Simulation summary

formula & system & functional & remark & carbon–hydrogen bond length [Å] & length of the shortest carbon–carbon bond [Å] & length of the longest carbon–carbon bond [Å] & height h above the top non-H atom of the adsorbate-free slab [Å] \\
\hline
amorphous SiO$_2$ surface with OH at an areal density of 4.1 nm⁻² & C atom (in a molecule with no bond to the surface; bonded to H and 2 C; one of 2 alike) of intact adsorbed pyrrole, coverage 0.69 per nm² & r2SCAN+rVV10 & one small patch, and a learned potential made the glass; the surface is metastable, as it has a lower form & 1.08 & 1.38 & 1.42 & 1.0 \\